| Crystal | Space group | Theory | Formation energy per atom [eV atom⁻¹] |
|---|---|---|---|
| WAl5 | P6322 | DFT (PBEsol) | -0.16 |
| tetragonal Pt2CuAl | P4/mmm | r2SCAN meta-GGA | -0.75 |
| hexagonal ordered Hf0.5Ti0.5N | P-6m2 | DFT (PBE) | -1.58 |
| trigonal HfNbCN | P3m1 | DFT (PBEsol) | -1.16 |
| tetragonal In2BAs2Sb | I-4m2 | DFT (PBEsol) | 0.25 |
| orthorhombic ruthenium diboride | Fddd | PET-OMAD-S (machine-learned potential) | -0.20 |
| trigonal TiNbN | P3m1 | DFT (PBEsol) | -1.23 |
| tetragonal TiTaWC3 | I4mm | DFT (PBEsol) | -0.56 |